Simulation summary

At the SevenNet-l3i5 (machine-learned potential) level, NiRu2 (space group P-3m1, No. 164) shows an E_form of 0.19 eV/atom.
At the LDA level, CaCuSn (space group P4/nmm, No. 129) shows an E_form of -0.46 eV/atom.
At the HSE06 level, Zr4CN (space group Cmmm) (-1% biaxial strain in the (010) plane) shows a D(E) averaged from about 0.2 eV below to about 0.2 eV above EF of 0.431 states/eV per atom, a total energy per atom referenced to zero strain of 4.245 meV/atom and a mean biaxial stress (tension positive) of -4.210 GPa.
According to HSE06, ScInO3 (space group Pnma, No. 62) has a volume per atom of 11.9 A^3/atom.
At the PBEsol level, Sc2PBi (space group P63/mmc) (+1% biaxial strain in the (11-20) plane) shows a D(E) averaged from about 0.2 eV below to about 0.2 eV above EF of 0.655 states/eV per atom, a total energy per atom referenced to zero strain of 0.545 meV/atom and a mean biaxial stress (tension positive) of 0.553 GPa.
At the WC level, ScBiS2 (space group C2/c, No. 15) (remark: doubtful: it includes the strain energy of another functional's geometry) shows an E_form of -1.29 eV/atom.
At the evGW0@r²SCAN level, CaMgO2 (space group P4/nmm, No. 129) shows a computed VBM–CBM gap of 5.08 eV.
At the PBEsol level, Ga2BNP2 (space group Cm) (remark: doubtful: the gap is so narrow that the bands may be inverted) shows a direction-averaged hole mass mh (harmonic mean) of 0.281 m_0.
According to PBEsol, Na2ThAs2 (space group P-3m1, No. 164) has a lowest q = 0 optical phonon frequency ν_opt (minus sign if imaginary) of 108.8 cm-1, an average high-frequency dielectric constant of 10.54 and an isotropically averaged refractive index n(λ → ∞) of 3.246.
According to HSE06, Ba2RuGaO6 (space group Fm-3m, No. 225) (remark: not the ground state; without LO-TO splitting) has a highest Γ-point phonon frequency of 758 cm-1.
According to PET-MAD-S 1.6 (machine-learned potential), Mg3Pb4S7 (space group R-3m) (+2.25% uniaxial strain along [0001], other dimensions held) (remark: without LO-TO splitting) has a highest Γ-point phonon frequency of 323 cm-1.
According to LDA, CaRhP (space group P-6m2, No. 187) (remark: without LO-TO splitting) has a highest Γ-point phonon frequency of 393 cm-1.